Relaxed structures from a DFT study of interstitial H at the coincidence interface of Al-terminated θ-CuAl2(001) with N-terminated WC-type TaN(0001)

They can include metastable forms and reference structures, such as a clean host or a free molecule. Learned potentials proposed many of the starting structures, and made any amorphous part.

A periodic cell (Al70Cu35HN60Ta45), relaxed in r2SCAN with the first 48 atoms held:
211
Lattice="6.0007 6.0007 0 -12.0015 6.0007 0 1.5852 -1.3009 23.6396" pbc="T T T"
Al -7.888 7.92 0.048
Al -6.101 5.564 0.121
Cu -2.649 1.955 0.207
Cu -4.348 3.861 0.344
Cu -5.014 10.534 0.313
Cu 1.982 3.506 0.373
Ta 2.414 3.296 19.545
Ta -8.792 6.501 19.523
Ta 0.441 1.294 19.583
Ta -2.379 2.1 19.61
Ta -5.167 2.895 19.628
Ta -8.007 3.704 19.608
Ta -0.363 4.107 19.622
Ta 4.445 5.267 19.611
Ta -6.003 5.741 19.588
Ta 1.62 6.073 19.624
Ta -3.972 7.672 19.572
Ta -6.811 8.509 19.629
Ta -4.737 10.483 19.587
Ta -3.17 4.881 19.679
Ta -1.151 6.881 19.659
N 3.539 2.09 20.931
N -4.884 4.519 20.934
N -5.588 7.357 20.91
N 1.65 0.088 20.95
N -1.157 0.886 21.026
N -3.944 1.644 20.988
N 0.851 2.896 20.973
N -1.916 3.66 20.967
N 5.71 4.121 21.015
N 2.834 4.846 21.013
N -7.643 5.353 20.952
N 0.045 5.705 20.963
N -2.757 6.54 20.968
N -3.585 9.213 20.992
N -0.752 8.518 21.182
Al 0.135 -0.305 21.998
Al -0.708 2.571 22.012
Al -6.489 4.3 21.966
Al 3.184 6.413 22.008
Al -2.411 8.03 22.04
Al -5.239 8.851 21.987
Al 2.431 3.262 22.124
Cu -4.394 6.072 22.137
Al -8.789 6.513 22.086
Al 0.871 7.958 22.419
Cu -2.256 4.601 22.759
Al 0.235 5.35 22.809
Cu -0.265 2.603 0.244
Cu 0.584 7.698 0.605
Cu 4.337 4.401 0.693
Cu -1.97 4.696 0.662
Cu -8.521 5.179 0.697
Cu -5.387 7.996 0.731
Al -10.365 6.831 1.021
Al 2.302 5.928 1.397
Al -3.913 6.052 1.701
Al -3.265 8.949 1.651
Al -1.064 0.713 1.766
Al -1.296 6.968 2.046
Al 0.153 4.305 2.116
Al -5.955 3.803 2.223
Al -3.086 2.757 2.322
Al -7.161 6.76 2.292
Al -8.891 8.769 2.403
Al -5.967 9.916 2.42
Cu 0.804 1.958 3.016
Cu -8.098 4.641 3.104
Cu -2.124 4.874 3.121
Cu 0.85 7.613 3.144
Cu 3.917 4.886 3.201
Cu -5.075 7.73 3.168
Al -9.236 6.756 4.23
Al -1.168 2.777 4.357
Al -4.246 3.838 4.44
Al 5.918 5.822 4.408
Al -3.089 6.843 4.391
Al 2.898 6.804 4.408
Al -4.14 9.829 4.377
Al 1.791 3.9 4.532
Al -6.08 5.699 4.467
Al -0.103 5.74 4.545
Al -7.267 8.701 4.534
Al -1.181 8.699 4.466
Cu -8.189 4.831 5.504
Cu -2.164 4.806 5.523
Cu -5.129 7.827 5.54
Cu 0.829 1.808 5.574
Cu 3.891 4.83 5.68
Cu 0.845 7.761 5.661
Al -3.093 2.805 6.586
Al -6.201 3.861 6.743
Al -4.21 5.742 6.679
Al -10.22 5.835 6.663
Al -7.188 6.896 6.697
Al -1.183 0.882 6.764
Al 2.818 2.824 6.814
Al -0.145 3.736 6.808
Al 1.893 5.653 6.843
Al -1.251 6.802 6.808
Al -3.121 8.83 6.754
Al -6.174 9.821 6.777
Cu -8.258 4.873 7.943
Cu -2.125 4.729 8.001
Cu -5.069 7.862 7.958
Al 0.936 7.767 8.208
Cu -4.387 4.06 8.661
Al -8.824 7.054 8.804
Al 0.483 1.506 8.931
Al 4.195 5.173 8.877
Al -4.947 10.628 8.939
Al -2.317 2.225 9.006
Al -6.151 5.827 9.056
Al -3.365 6.527 9.093
Cu -6.76 3.26 9.173
Cu -6.955 8.719 9.216
Cu 2.37 3.309 9.281
Cu -0.224 3.955 9.313
Cu 1.786 5.846 9.323
Cu -0.906 6.587 9.32
Cu -3.214 9.014 9.311
H -8.839 6.402 10.471
Al 4.012 3.689 11.234
Al -9.187 4.798 11.244
Al 5.977 5.743 11.192
Al 0.523 7.229 11.245
Al -2.208 7.95 11.195
Al -5.166 8.896 11.168
Al 1.981 1.721 11.275
Al -0.832 2.55 11.285
Al -6.304 4.096 11.325
Al 1.237 4.474 11.27
Al -1.515 5.198 11.256
Al 3.172 6.549 11.26
Al -7.151 6.913 11.251
Al -4.375 6.017 11.365
N -1.182 0.896 12.312
N -7.594 5.274 12.299
N -10.383 6.079 12.306
N -5.555 7.313 12.3
N -8.37 8.072 12.317
N -0.743 8.462 12.343
N -6.366 10.099 12.302
N 0.834 2.876 12.368
N -1.912 3.707 12.404
N -4.827 4.535 12.411
N 2.85 4.868 12.352
N 0.05 5.668 12.39
N -2.743 6.47 12.354
N 2.013 7.625 12.396
N -3.579 9.269 12.363
Ta 0.42 1.285 13.803
Ta -2.391 2.105 13.774
Ta -5.151 2.884 13.779
Ta 2.437 3.28 13.811
Ta -0.361 4.084 13.833
Ta -3.168 4.868 13.785
Ta 4.428 5.293 13.798
Ta -5.984 5.695 13.811
Ta 1.636 6.076 13.827
Ta -8.779 6.481 13.786
Ta -1.161 6.879 13.826
Ta -3.964 7.691 13.801
Ta -6.768 8.494 13.788
Ta -1.974 9.678 13.8
Ta -4.778 10.489 13.788
N 1.623 0.085 15.224
N -1.181 0.893 15.236
N -3.975 1.692 15.243
N 3.631 2.087 15.224
N 0.827 2.883 15.245
N -1.978 3.692 15.246
N 5.627 4.091 15.229
N -4.776 4.492 15.236
N 2.836 4.888 15.245
N -7.582 5.283 15.232
N -2.772 6.484 15.248
N -5.572 7.298 15.235
N -0.768 8.491 15.245
N -3.573 9.289 15.233
N 0.025 5.695 15.269
Ta 0.423 1.286 16.689
Ta -2.374 2.09 16.703
Ta -5.172 2.89 16.71
Ta 2.429 3.29 16.687
Ta -7.966 3.682 16.698
Ta -0.375 4.09 16.716
Ta -3.173 4.888 16.718
Ta 4.432 5.291 16.699
Ta -5.971 5.689 16.696
Ta 1.63 6.093 16.715
Ta -8.773 6.485 16.672
Ta -1.169 6.889 16.723
Ta -3.968 7.682 16.696
Ta -6.77 8.491 16.692
Ta -4.771 10.485 16.688
N 1.615 0.092 18.101
N -1.176 0.89 18.124
N -3.977 1.699 18.145
N 3.624 2.098 18.097
N 0.821 2.888 18.112
N 5.629 4.092 18.127
N 2.836 4.897 18.125
N -7.58 5.292 18.111
N -5.589 7.306 18.112
N -0.772 8.498 18.148
N -3.57 9.289 18.116
N -1.982 3.696 18.152
N -4.777 4.495 18.151
N 0.025 5.699 18.15
N -2.765 6.476 18.152

A periodic cell (Al70Cu35HN60Ta45), relaxed in r2SCAN with the first 48 atoms held:
211
Lattice="6.0007 6.0007 0 -12.0015 6.0007 0 1.5852 -1.3009 23.6396" pbc="T T T"
Al -7.888 7.92 0.048
Al -6.101 5.564 0.121
Cu -2.649 1.955 0.207
Cu -4.348 3.861 0.344
Cu -5.014 10.534 0.313
Cu 1.982 3.506 0.373
Ta 2.414 3.296 19.545
Ta -8.792 6.501 19.523
Ta 0.441 1.294 19.583
Ta -2.379 2.1 19.61
Ta -5.167 2.895 19.628
Ta -8.007 3.704 19.608
Ta -0.363 4.107 19.622
Ta 4.445 5.267 19.611
Ta -6.003 5.741 19.588
Ta 1.62 6.073 19.624
Ta -3.972 7.672 19.572
Ta -6.811 8.509 19.629
Ta -4.737 10.483 19.587
Ta -3.17 4.881 19.679
Ta -1.151 6.881 19.659
N 3.539 2.09 20.931
N -4.884 4.519 20.934
N -5.588 7.357 20.91
N 1.65 0.088 20.95
N -1.157 0.886 21.026
N -3.944 1.644 20.988
N 0.851 2.896 20.973
N -1.916 3.66 20.967
N 5.71 4.121 21.015
N 2.834 4.846 21.013
N -7.643 5.353 20.952
N 0.045 5.705 20.963
N -2.757 6.54 20.968
N -3.585 9.213 20.992
N -0.752 8.518 21.182
Al 0.135 -0.305 21.998
Al -0.708 2.571 22.012
Al -6.489 4.3 21.966
Al 3.184 6.413 22.008
Al -2.411 8.03 22.04
Al -5.239 8.851 21.987
Al 2.431 3.262 22.124
Cu -4.394 6.072 22.137
Al -8.789 6.513 22.086
Al 0.871 7.958 22.419
Cu -2.256 4.601 22.759
Al 0.235 5.35 22.809
Cu -0.266 2.592 0.228
Cu 0.59 7.694 0.602
Cu 4.341 4.394 0.696
Cu -1.96 4.68 0.66
Cu -8.52 5.166 0.704
Cu -5.381 7.983 0.734
Al -10.367 6.825 1.016
Al 2.303 5.913 1.401
Al -3.907 6.036 1.701
Al -3.256 8.932 1.657
Al -1.065 0.708 1.783
Al -1.289 6.935 2.029
Al 0.165 4.251 2.131
Al -5.952 3.793 2.223
Al -3.087 2.738 2.32
Al -7.163 6.74 2.3
Al -8.894 8.741 2.412
Al -5.962 9.885 2.42
Cu 0.822 1.907 3.046
Cu -8.092 4.621 3.123
Cu -2.116 4.846 3.111
Cu 0.854 7.579 3.126
Cu 3.929 4.853 3.198
Cu -5.071 7.704 3.175
Al -1.151 2.73 4.348
Al -9.223 6.714 4.267
Al -4.242 3.817 4.429
Al 5.934 5.776 4.419
Al -3.083 6.809 4.38
Al 2.91 6.757 4.393
Al -4.129 9.799 4.386
Al -6.082 5.678 4.487
Al -0.087 5.687 4.523
Al -7.255 8.661 4.55
Al -1.175 8.667 4.457
Al 1.809 3.838 4.566
Cu -8.171 4.789 5.534
Cu -2.152 4.76 5.504
Cu 0.845 1.749 5.602
Cu 0.857 7.707 5.61
Cu -5.125 7.79 5.552
Cu 3.908 4.772 5.676
Al -3.062 2.743 6.543
Al -6.174 3.817 6.737
Al -4.191 5.716 6.663
Al -10.175 5.812 6.725
Al -3.122 8.788 6.736
Al -1.177 0.827 6.758
Al -0.128 3.681 6.803
Al 1.924 5.56 6.85
Al -1.263 6.75 6.771
Al -7.182 6.851 6.771
Al -6.157 9.787 6.792
Al 2.839 2.738 6.883
Cu -2.085 4.683 7.971
Cu -8.204 4.793 7.984
Cu -5.049 7.825 7.982
Al 0.936 7.678 8.081
Cu -4.328 3.988 8.551
Al 0.501 1.484 8.905
Al 4.207 5.154 8.883
Al -2.31 2.165 8.976
Al -8.834 6.886 9.029
Al -4.904 10.567 8.96
Al -6.108 5.815 9.068
Al -3.34 6.436 9.096
Cu -6.682 3.215 9.197
Cu -6.979 8.692 9.179
Cu 2.377 3.304 9.278
Cu -0.207 3.932 9.309
Cu 1.8 5.871 9.33
Cu -0.889 6.56 9.3
Cu -3.148 8.912 9.274
H -5.323 3.16 10.143
Al 4.006 3.692 11.233
Al -9.189 4.884 11.176
Al 5.98 5.741 11.184
Al -7.186 6.916 11.238
Al 0.516 7.247 11.248
Al -2.241 7.963 11.227
Al -5.162 8.909 11.17
Al 2.003 1.714 11.271
Al -0.829 2.553 11.283
Al 1.241 4.473 11.266
Al -1.518 5.204 11.254
Al 3.169 6.551 11.269
Al -6.326 4.12 11.374
Al -4.391 6.021 11.367
N -1.183 0.901 12.307
N -7.605 5.289 12.307
N -10.384 6.089 12.308
N -5.564 7.318 12.288
N -8.37 8.086 12.335
N -0.753 8.472 12.345
N -3.571 9.291 12.332
N -6.371 10.104 12.298
N 0.836 2.878 12.363
N -1.915 3.713 12.4
N -4.831 4.545 12.426
N 2.847 4.875 12.355
N 0.047 5.676 12.387
N -2.751 6.473 12.357
N 2.01 7.632 12.4
Ta 0.417 1.291 13.801
Ta -2.394 2.111 13.773
Ta -5.155 2.89 13.783
Ta 2.434 3.287 13.813
Ta -0.364 4.09 13.83
Ta -3.172 4.875 13.787
Ta 4.427 5.298 13.797
Ta -5.987 5.706 13.817
Ta 1.632 6.082 13.827
Ta -8.783 6.489 13.79
Ta -1.165 6.886 13.826
Ta -3.969 7.7 13.797
Ta -6.769 8.501 13.787
Ta -1.983 9.688 13.798
Ta -4.778 10.496 13.78
N 1.619 0.09 15.224
N -1.183 0.899 15.235
N -3.977 1.697 15.243
N 3.63 2.093 15.226
N 0.825 2.888 15.245
N -1.98 3.696 15.246
N 5.627 4.096 15.227
N -4.778 4.497 15.239
N 2.834 4.894 15.245
N -7.585 5.289 15.235
N -2.775 6.49 15.247
N -5.574 7.305 15.236
N -0.772 8.496 15.245
N -3.577 9.295 15.23
N 0.022 5.699 15.268
Ta 0.421 1.29 16.688
Ta -2.375 2.094 16.703
Ta -5.174 2.894 16.711
Ta 2.428 3.293 16.687
Ta -7.968 3.686 16.698
Ta -0.377 4.093 16.715
Ta -3.174 4.891 16.718
Ta 4.431 5.295 16.698
Ta -5.972 5.692 16.698
Ta 1.628 6.096 16.715
Ta -8.775 6.489 16.673
Ta -1.171 6.893 16.723
Ta -3.969 7.686 16.695
Ta -6.771 8.495 16.691
Ta -4.773 10.489 16.686
N 1.614 0.094 18.101
N -1.177 0.892 18.124
N -3.978 1.7 18.146
N 3.623 2.1 18.098
N 0.82 2.89 18.113
N 5.628 4.095 18.127
N 2.835 4.899 18.125
N -7.581 5.294 18.111
N -5.59 7.309 18.113
N -0.773 8.499 18.148
N -3.572 9.291 18.116
N -1.983 3.697 18.152
N -4.778 4.497 18.151
N 0.024 5.701 18.15
N -2.766 6.478 18.152

A slab (Al70Cu35HN60Ta45), relaxed in r2SCAN with the first 48 atoms held:
211
Lattice="6.0007 6.0007 0 -12.0015 6.0007 0 0 0 35.67" pbc="T T F"
Ta 0.441 1.294 13.439
Ta 2.414 3.296 13.401
Ta -6.003 5.741 13.444
Ta -8.792 6.501 13.379
Ta -3.972 7.672 13.428
Ta -4.737 10.483 13.443
Ta -2.379 2.1 13.466
Ta -5.167 2.895 13.484
Ta -0.363 4.107 13.478
Ta -3.17 4.881 13.535
Ta 4.445 5.267 13.467
Ta 1.62 6.073 13.479
Ta -1.151 6.881 13.515
Ta -6.811 8.509 13.485
Ta -2.006 9.705 13.464
N 0.851 2.896 14.829
N -1.916 3.66 14.823
N -4.884 4.519 14.79
N -7.643 5.353 14.808
N 0.045 5.705 14.819
N -10.351 6.089 14.806
N -2.757 6.54 14.824
N -5.588 7.357 14.766
N 2.057 7.645 14.844
N -8.462 8.091 14.787
N -3.585 9.213 14.848
N -1.157 0.886 14.882
N 2.834 4.846 14.869
N -6.291 10.122 14.871
N -0.752 8.518 15.038
Al -6.489 4.3 15.822
Al -5.239 8.851 15.843
Al -0.708 2.571 15.868
Al 3.184 6.413 15.864
Al -8.789 6.513 15.942
Al -2.411 8.03 15.896
Al -5.866 11.696 15.854
Al 2.431 3.262 15.98
Cu -4.394 6.072 15.993
Al 0.871 7.958 16.275
Cu -2.256 4.601 16.615
Al 0.235 5.35 16.665
Al -6.303 6.619 17.544
Al -4.516 4.263 17.617
Cu -1.063 0.654 17.703
Cu -2.762 2.56 17.84
Cu -3.429 9.233 17.809
Cu -8.434 8.206 17.868
H -2.071 3.782 5.421
N -2.027 3.744 6.434
N -1.241 0.988 6.513
N 0.731 2.96 6.508
N -4.785 4.54 6.526
N 2.753 4.97 6.518
N -7.63 5.349 6.513
N -0.077 5.745 6.525
N -10.424 6.143 6.499
N -2.822 6.507 6.528
N -5.629 7.348 6.525
N 1.977 7.798 6.525
N -8.434 8.162 6.501
N -0.835 8.555 6.532
N -3.63 9.354 6.518
N -6.443 10.155 6.509
Ta 0.42 1.298 7.562
Ta -2.393 2.086 7.624
Ta -5.204 2.908 7.589
Ta 2.401 3.315 7.558
Ta -0.367 4.113 7.622
Ta -3.204 4.926 7.632
Ta 4.406 5.319 7.569
Ta -5.98 5.698 7.579
Ta 1.605 6.116 7.584
Ta -8.788 6.518 7.557
Ta -1.187 6.923 7.594
Ta -3.978 7.702 7.58
Ta -6.783 8.504 7.577
Ta -1.993 9.713 7.587
Ta -4.801 10.508 7.567
N -1.178 0.887 9.142
N 0.828 2.897 9.135
N -1.981 3.701 9.106
N 2.83 4.895 9.147
N -7.568 5.285 9.138
N -10.377 6.09 9.125
N -5.577 7.297 9.146
N -8.372 8.093 9.126
N -3.568 9.287 9.143
N -6.371 10.092 9.136
N -4.777 4.501 9.162
N 0.037 5.694 9.165
N -2.778 6.495 9.165
N 2.027 7.684 9.164
N -0.767 8.486 9.169
Ta 0.423 1.292 10.541
Ta 2.428 3.293 10.535
Ta -8.774 6.489 10.526
Ta -6.774 8.494 10.549
Ta -4.772 10.489 10.543
Ta -2.373 2.094 10.566
Ta -5.171 2.891 10.579
Ta -0.377 4.093 10.563
Ta -3.174 4.891 10.584
Ta 4.43 5.291 10.555
Ta -5.974 5.694 10.557
Ta 1.63 6.092 10.57
Ta -1.169 6.889 10.584
Ta -3.972 7.688 10.557
Ta -1.968 9.687 10.559
N -1.176 0.891 11.992
N 0.819 2.892 11.977
N -1.981 3.698 12.022
N -4.778 4.498 12.024
N 2.835 4.899 11.992
N -7.58 5.293 11.981
N 0.025 5.699 12.017
N -10.388 6.095 11.968
N -2.764 6.479 12.024
N -5.591 7.309 11.984
N 2.023 7.7 12.017
N -8.379 8.102 11.965
N -0.772 8.498 12.022
N -3.571 9.29 11.987
N -6.373 10.096 11.998
Cu -10.682 7.283 17.732
Cu 2.153 6.4 18.083
Cu -0.391 3.39 18.165
Cu -6.929 3.857 18.214
Cu -3.799 6.684 18.246
Cu -6.063 9.098 18.194
Al -8.783 5.523 18.518
Al 3.877 4.614 18.898
Al -2.348 4.729 19.225
Al -1.693 7.647 19.212
Al -5.493 11.422 19.322
Al 0.28 5.648 19.524
Al 1.73 2.967 19.608
Al -4.436 2.515 19.695
Al -1.493 1.471 19.81
Al -5.579 5.438 19.807
Al -7.31 7.45 19.907
Al -4.368 8.601 19.93
Cu -0.544 3.568 20.627
Cu 2.418 6.336 20.594
Cu -9.594 6.628 20.551
Cu -6.545 3.353 20.675
Cu -3.502 6.402 20.708
Cu -6.494 9.554 20.719
Al -7.62 5.44 21.804
Al 4.483 5.505 21.821
Al 0.418 1.457 21.863
Al -2.678 2.539 21.907
Al -1.505 5.525 21.904
Al -2.57 8.495 21.926
Al -4.483 10.478 21.931
Al -4.526 4.368 22.01
Al 1.464 4.439 21.975
Al -5.653 7.373 22.037
Al 0.39 7.395 21.955
Al -8.624 8.56 22.028
Cu -0.573 3.475 23.03
Cu -6.591 3.465 23.118
Cu -9.591 6.477 23.125
Cu -3.556 6.461 23.103
Cu 2.392 6.457 23.116
Cu -6.541 9.477 23.237
Al -1.612 1.516 24.065
Al 3.377 4.418 24.12
Al -5.715 11.628 24.134
Al -2.645 4.37 24.178
Al -8.618 4.47 24.194
Al 0.318 5.476 24.227
Al -4.519 8.503 24.245
Al -4.623 2.456 24.334
Al 1.476 2.47 24.333
Al -5.607 5.49 24.3
Al -7.591 7.394 24.324
Al -1.58 7.452 24.287
Cu -0.543 3.414 25.509
Cu -3.576 6.526 25.547
Cu -6.652 3.4 25.588
Al 2.521 6.358 25.825
Al -6.58 9.739 25.984
Cu -2.829 2.708 26.16
Al -10.069 5.917 26.234
Cu -5.778 7.363 26.264
Al -0.768 0.955 26.424
Cu 2.844 4.082 26.495
Al -3.17 9.184 26.485
Al -7.381 5.496 26.582
Al -4.678 4.485 26.737
Al -2.027 5.037 26.722
Cu 0.414 5.381 26.715
Cu -8.279 7.776 26.743
Cu 1.277 2.253 26.826
Cu -1.48 7.398 26.867
Cu 0.979 7.886 27.047
Al -3.726 6.948 28.062
Al -0.506 3.37 28.169
Al -0.77 9.299 28.243
Al 4.543 5.065 28.306
Al -4.785 10.227 28.372
Al -2.699 1.704 28.509
Al -6.543 8.22 28.589
Al 1.84 5.461 28.711
Al 0.563 0.87 28.803
Al 2.719 2.915 28.837
Al -0.844 6.096 28.93
Al -8.687 6.2 28.87
Al -5.855 5.631 29.052
Al -3.156 4.346 29.154

A slab (Al70Cu35HN60Ta45), relaxed in r2SCAN with the first 48 atoms held:
211
Lattice="6.0007 6.0007 0 -12.0015 6.0007 0 0 0 35.67" pbc="T T F"
Ta 0.441 1.294 13.439
Ta 2.414 3.296 13.401
Ta -6.003 5.741 13.444
Ta -8.792 6.501 13.379
Ta -3.972 7.672 13.428
Ta -4.737 10.483 13.443
Ta -2.379 2.1 13.466
Ta -5.167 2.895 13.484
Ta -0.363 4.107 13.478
Ta -3.17 4.881 13.535
Ta 4.445 5.267 13.467
Ta 1.62 6.073 13.479
Ta -1.151 6.881 13.515
Ta -6.811 8.509 13.485
Ta -2.006 9.705 13.464
N 0.851 2.896 14.829
N -1.916 3.66 14.823
N -4.884 4.519 14.79
N -7.643 5.353 14.808
N 0.045 5.705 14.819
N -10.351 6.089 14.806
N -2.757 6.54 14.824
N -5.588 7.357 14.766
N 2.057 7.645 14.844
N -8.462 8.091 14.787
N -3.585 9.213 14.848
N -1.157 0.886 14.882
N 2.834 4.846 14.869
N -6.291 10.122 14.871
N -0.752 8.518 15.038
Al -6.489 4.3 15.822
Al -5.239 8.851 15.843
Al -0.708 2.571 15.868
Al 3.184 6.413 15.864
Al -8.789 6.513 15.942
Al -2.411 8.03 15.896
Al -5.866 11.696 15.854
Al 2.431 3.262 15.98
Cu -4.394 6.072 15.993
Al 0.871 7.958 16.275
Cu -2.256 4.601 16.615
Al 0.235 5.35 16.665
Al -6.303 6.619 17.544
Al -4.516 4.263 17.617
Cu -1.063 0.654 17.703
Cu -2.762 2.56 17.84
Cu -3.429 9.233 17.809
Cu -8.434 8.206 17.868
N -1.25 0.968 6.515
N 0.751 2.969 6.51
N -2.046 3.766 6.535
N -4.841 4.563 6.535
N 2.753 4.971 6.513
N -7.643 5.362 6.508
N -0.045 5.766 6.534
N -10.449 6.167 6.499
N -2.842 6.562 6.536
N -5.645 7.365 6.512
N 1.956 7.767 6.533
N -8.447 8.169 6.498
N -0.841 8.562 6.533
N -3.644 9.365 6.512
N -6.45 10.17 6.506
Ta 0.403 1.315 7.564
Ta -2.394 2.114 7.592
Ta -5.192 2.912 7.6
Ta 2.405 3.317 7.561
Ta -0.393 4.114 7.589
Ta -3.191 4.912 7.605
Ta 4.405 5.317 7.573
Ta -5.994 5.714 7.578
Ta 1.607 6.115 7.591
Ta -8.796 6.516 7.553
Ta -1.191 6.912 7.602
Ta -3.994 7.715 7.578
Ta -6.795 8.516 7.566
Ta -1.993 9.714 7.578
Ta -4.796 10.515 7.564
N -1.177 0.893 9.141
N 0.822 2.896 9.135
N 2.827 4.899 9.139
N -7.568 5.285 9.136
N -10.377 6.09 9.124
N -5.571 7.291 9.14
N -8.372 8.095 9.125
N -3.567 9.287 9.14
N -6.373 10.092 9.134
N -1.975 3.694 9.162
N -4.768 4.488 9.163
N 0.027 5.695 9.161
N -2.765 6.486 9.165
N 2.027 7.694 9.161
N -0.768 8.487 9.162
Ta 0.423 1.292 10.542
Ta 2.426 3.294 10.535
Ta -8.775 6.49 10.525
Ta -6.774 8.494 10.546
Ta -4.773 10.489 10.542
Ta -2.374 2.093 10.571
Ta -5.172 2.892 10.581
Ta -0.375 4.093 10.568
Ta -3.172 4.889 10.588
Ta 4.429 5.293 10.554
Ta -5.972 5.692 10.555
Ta 1.628 6.094 10.569
Ta -1.17 6.891 10.585
Ta -3.97 7.686 10.554
Ta -1.968 9.687 10.557
N -1.175 0.89 11.993
N 0.82 2.891 11.978
N -1.98 3.698 12.025
N -4.779 4.498 12.026
N 2.835 4.899 11.992
N -7.58 5.293 11.98
N 0.025 5.701 12.019
N -10.387 6.095 11.968
N -2.763 6.479 12.026
N -5.59 7.309 11.982
N 2.022 7.699 12.018
N -8.379 8.103 11.964
N -0.774 8.499 12.023
N -3.571 9.29 11.986
N -6.373 10.095 11.997
Cu -10.684 7.29 17.733
Cu 2.149 6.404 18.078
Cu -0.392 3.392 18.164
Cu -6.93 3.854 18.223
Cu -3.796 6.683 18.249
Cu -6.062 9.089 18.191
Al -8.778 5.526 18.511
Al 3.878 4.622 18.896
Al -2.344 4.737 19.222
Al -1.695 7.643 19.216
Al -5.481 11.411 19.298
Al 0.282 5.653 19.523
Al 1.731 2.978 19.601
Al -4.427 2.543 19.715
Al -1.489 1.487 19.81
Al -5.579 5.424 19.81
Al -7.305 7.444 19.901
Al -4.365 8.589 19.93
Cu -9.59 6.635 20.539
Cu -0.54 3.583 20.632
Cu 2.426 6.351 20.583
Cu -6.558 3.352 20.697
Cu -3.512 6.39 20.727
Cu -6.495 9.559 20.7
Al 0.42 1.467 21.843
Al -7.616 5.442 21.826
Al 4.49 5.517 21.809
Al -2.667 2.574 21.914
Al -1.505 5.532 21.911
Al 0.386 7.393 21.94
Al -2.572 8.467 21.949
Al -4.467 10.48 21.906
Al -4.539 4.368 22.029
Al 1.473 4.453 21.961
Al -5.655 7.364 22.02
Al -8.617 8.575 22.009
Cu -6.617 3.449 23.148
Cu -0.566 3.505 23.055
Cu -3.546 6.438 23.131
Cu -9.569 6.479 23.106
Cu 2.405 6.474 23.105
Cu -6.536 9.496 23.209
Al -1.588 1.533 24.046
Al 3.385 4.415 24.109
Al -5.673 11.647 24.099
Al 0.34 5.522 24.199
Al -4.516 8.485 24.179
Al -4.587 2.506 24.272
Al 1.435 2.478 24.253
Al -2.568 4.42 24.288
Al -8.645 4.476 24.252
Al -5.665 5.509 24.276
Al -7.62 7.446 24.342
Al -1.597 7.417 24.382
Cu -6.757 3.387 25.597
Cu -0.464 3.525 25.601
Cu -3.602 6.415 25.559
Al 2.507 6.375 25.772
Al -6.434 9.795 25.946
Cu -2.737 2.648 26.092
Al -9.966 5.926 26.241
Cu -5.755 7.412 26.178
Al -0.585 1.009 26.325
Cu 3.081 4.149 26.514
Al -4.642 4.29 26.506
Al -3.45 9.085 26.522
Cu 1.482 2.291 26.7
Al -7.301 5.502 26.658
Cu 0.282 5.702 26.675
Cu -8.129 7.807 26.81
Cu -1.75 7.412 27.005
Al -2.067 4.908 27.116
Cu 1.428 7.846 27.672
Al -3.967 6.663 28.025
Al -0.609 9.274 28.146
Al 0.095 3.64 28.226
Al 4.75 5.146 28.243
Al -2.138 1.885 28.494
Al 2.141 5.569 28.484
Al -4.653 10.405 28.527
Al -6.343 8.28 28.558
Al 0.636 1.035 28.756
Al 2.8 2.979 28.811
Al -0.459 6.547 28.89
Al -8.662 6.331 28.967
Al -3.954 3.946 29.086
Al -6.088 5.604 29.293
H -0.752 6.321 30.428
